Calculated properties

At the DFT (PBEsol) level, the (100) surface of Au4ZnGe (space group Fddd) (9.4 Å film) shows a surface energy of 0.61 J/m2.